[HSE06] BaMgAg2V2O8 [P-3], +0.75% uniaxial strain along [1-100]: computed band gap = 4.35 eV
[PBEsol] monoclinic La3NOS2 [C2/m, monoclinic], shear strain of +0.75% between the [100] and [010] directions: computed smallest direct gap = 1.820 eV
[PBEsol] rhombohedral AlIn3S6 [R3, rhombohedral]: energy of formation = -0.71 eV/atom
[PBEsol] La4YBiO6 [C2/m] (remark: doubtful: the cell and its end members may not have kept one structure): energy of mixing from La2YO3 and La2BiO3 in the P-3m1 structure = 58.41 meV/atom
[r2SCAN] orthorhombic Ag2Ni3La [Cmmm, orthorhombic], at the lattice parameters of LaNi3Cu2: mean distance to the nearest neighbour = 2.470 Å, mean distance from the Ag site to its 8 nearest neighbours = 2.519 Å
[r2SCAN] rhombohedral Mg4BeSSe4 [R3m, rhombohedral]: mean electron mass = 0.23 m_e
[GW (G0W0 from r²SCAN)] monoclinic Ga2ZnSrO5 [C2, monoclinic]: computed smallest direct gap = 3.771 eV
[r²SCAN+rVV10] rhombohedral Ga4PAsSb2 [R3m, rhombohedral], at p = 3 GPa: volume = 23.8 Å³/atom
[PBEsol] BaSrAuP [F-43m] (remark: doubtful): mean electronic relative permittivity = 21.09, long-wavelength refractive index (mean over directions) = 4.592
[LDA] Ba2AgCuTe2F2 [P-4m2], at 3 GPa: volume = 21.2 Å³/atom
[LDA] SnGe [P3m1]: density of states within about 0.2 eV of the Fermi level = 0.154 states/eV per atom
[PBEsol] monoclinic V2InAlO8 [C2/m, monoclinic]: volume = 12.1 Å³/atom